r2SCAN+D3(BJ) run on CMgTi2 (R-3m), neutral vacancy on the Mg sublattice, 28 atoms/cell (remark: doubtful: the average over energy may be far from the value at the Fermi level itself, and can even change the other way) finished: density of states within about 0.4 eV of the Fermi energy = 0.503 states/eV per atom
TM run on B3ReU (P63/mmc), La replacing U, substituted fraction x = 1/6 finished: density of states within about 0.4 eV of the Fermi energy = 0.519 states/eV per atom